Task: estimate the DFT (LDA) result for AgIr (Cmmm, #65).
Answer: density of states within about 0.2 eV of the Fermi level 1.046 states/eV per atom and mean Fermi velocity 3.893 10⁵ m/s

Q: What does PET-MAD-S 1.6 (machine-learned potential) give for PdSi2Ti (Pmc2_1, #26) (biaxially strained by +2% in the (010) plane)?
A: The energy relative to the unstrained cell is 4.909 meV/atom and the mean in-plane stress, positive in tension is 2.749 GPa.

Q: What does PBE+D3(BJ) give for SnMoS4 (Cm) (-4.5% biaxial strain in the (100) plane)?
A: The longest distance from S to its first shell of neighbours is 2.595 Å and the strain normal to the (100) plane is 4.877 %.

Q: What does DFT (LDA) give for SnBiSbS4 (R3m) (remark: doubtful: it includes the strain energy of another functional's geometry)?
A: The formation energy is -0.39 eV per atom.

When In2O3 (bixbyite, Ia-3) is measured, the band gap is 2.9 eV.
Task: estimate the HSEsol result for In2O3 (R-3, #148).
Answer: calculated smallest direct gap 2.639 eV

Task: estimate the DFT-PBE result for MgO2 (R-3m, #166).
Answer: volume 10.3 Å³ per atom

As measured, unstrained AgCl (rock-salt, Fm-3m) has a band gap of 3.3 eV (indirect).
Q: What does GW (G0W0@PBE) give for rock-salt AgCl (Fm-3m) (+1.5% biaxial strain in the (110) plane)?
A: The calculated band gap is 2.02 eV.

Task: estimate the DFT-PBE result for CoFe2Pd (P-6m2, #187).
Answer: net magnetic moment 1.83 μB per atom